Simulation summary

Compound, Space group, Case, Method, Remark, Result
Al₃Zn₂, P3̄m1, "neutral boron interstitial, supercell of 35 atoms", HSE06 hybrid DFT, -, electronic DOS in a window of about ±0.4 eV centered on the Fermi energy 0.284 states/eV per atom
CuIrLaCa(010) surface, Amm2, 10.1 Å thick film, HSE06 hybrid DFT, -, electronic DOS in a window of about ±0.2 eV centered on the Fermi energy 0.511 states/eV per atom
Co3Sn7, Im-3m, -, r²SCAN+SOC, -, electronic DOS in a window of about ±0.4 eV centered on the Fermi energy 0.417 states/eV per atom
ZnCd₂SeTe₂(010) surface, Cmc2₁, 3.8 Å thick film, sX-LDA, -, electron affinity (EA) 3.66 eV
Ga₂VZr₆, P6̄2m, -, r2SCAN meta-GGA, doubtful: it relaxed to a cell whose proportions differ from the given one's by over 8%, volume 20.6 Å³ per atom
Al₂InIr₃(110) surface, P4/mmm, 10.5 Å thick film, HSE06 hybrid DFT, -, electron work function 4.93 eV
Pb2In3GaO8, R-3m, -, MACE-MPA-0+D3(BJ) (machine-learned potential), -, enthalpy of formation -1.65 eV per atom
GaIr₄Y₄, C2/m, -, r2SCAN meta-GGA, -, cell length a 10.40 Å; unit-cell parameter b 4.085 Å; c-axis length 9.492 Å
ZnNi₆Hf, P6̄m2, -, DFT (PBEsol), -, incompressibility 195 GPa
V3WAl2C2, P3m1, "(11-20) surface, 7.3 Å film", DFT (PBEsol), -, electron work function 3.97 eV
PtSiGe, P4/mmm, -, r²SCAN+rVV10, -, electronic DOS in a window of about ±0.4 eV centered on the Fermi energy 0.324 states/eV per atom
AgPt₃La₂Ge₄, P4̄m2, "neutral germanium on the platinum site (5-fold site), supercell of 30 atoms", r2SCAN meta-GGA, -, average outward relaxation of the first-neighbor shell around the defect 0.082 Å; maximum change in position of a host atom 0.177 Å
SbTeBr, C2/m, -, RS-DDH+SOC, -, theoretical widest band gap in the vicinity of the Fermi level 1.016 eV; theoretical energy of the lowest unoccupied state relative to the highest occupied state 1.016 eV
Hf5S5Se3Te2, Cm, "sheet, 1 layer", HSE06+D3, -, nearest-neighbor distance averaged over all atoms 2.600 Å; separation of the outermost nuclei along the surface normal 3.425 Å; cell length a 3.730 Å; unit-cell parameter b 32.19 Å
In5Al3Sb8, Cm, -, DFT (PBEsol), -, theoretical energy of the lowest unoccupied state relative to the highest occupied state 0.100 eV
ZnLiCl₃, -, "neutral chlorine vacancy defect (2-fold site) in a sheet, vs. pure elements, 40 atoms/cell", DFT (PBEsol), -, energy of formation 3.68 eV